SiO$_2$ (amorphous, 4.1 surface OH per nm²), C atom (in C12H33HfN4; bonded to 2 H, N and C; C-N 1.46 Å, C-C 1.53 Å; one of 3 alike) of reacted Hf(NEtMe)4 (turned into C12H33HfN4 (with H from the slab, on O)), adsorbed at an areal density of 0.69/nm² by HSE06 ΔSCF on r²SCAN+rVV10 geometries (remark: not checked against measurements; one small patch, and a learned potential made the glass; the surface is metastable, as it has a lower form; other products may be lower) => ΔBE(C 1s) vs. gas-phase TEMAHf (reference C bonded to 2 H, N and C) -0.65 eV